O dangling bond (backed by one Si) with added CH3 near the interface of SiO2 on the polar faces of 4H-SiC, 3.3 Å into a-SiO₂ from interface 1 (a-SiO₂ on Si-face (0001) 4H-SiC) by HSE06 (remark: one site in one model) => net magnetic moment (spin only) in charge state +1 1 μB, largest Hirshfeld-projected spin on any one atom, an C atom, charge state +1 0.63 μB
interstitial O near the SiO₂/Si₀.₇₅Ge₀.₂₅(001) interface, with Si₀.₇₅Ge₀.₂₅ strained to match Si, 0.9 Å into the Si0.75Ge0.25 from interface 2, bonded to 2 Si at charge 0 by HSE06 (remark: one site in one model; the defect moves or rebonds away from this site) => net magnetic moment (spin only) in charge state 0 0.00 μB, d_min of the O atom (bond to Si, q = 0) 1.624 Å, q_IAO(O), charge state 0 -0.92 e
V_O–N complex near the m-HfO₂(001)/a-SiO₂ interface, interface 1, 2.5 Å deep in the monoclinic HfO₂ by HSE06 (remark: one site in one model) => net magnetic moment (spin only) in charge state -1 0.00 μB, d_min of the N atom (bond to Hf, q = -1) 2.021 Å, q_IAO(N), charge state -1 -0.92 e
Ga vacancy near the interface between SiO₂ and GaN(11̄00), 3.4 Å into the GaN from interface 2, site bonded to 4 N by HSE06 (remark: one site in one model; the defect moves or rebonds away from this site) => net magnetic moment (spin only) in charge state +3 0.00 μB, smallest N-N interatomic distance across the vacant site (charge state +3) 1.12 Å